Compound	Space group	Method	Formation energy from the elements [eV/atom]
Na2MgCl4	Pbam	DFT-r2SCAN	-2.12
ScRh4Zn3	Im-3m	DFT-r2SCAN	-0.64
Mo6OsAs	Pm-3	DFT-PBE	-0.02
FePdF5	C2221	r2SCAN+U	-2.08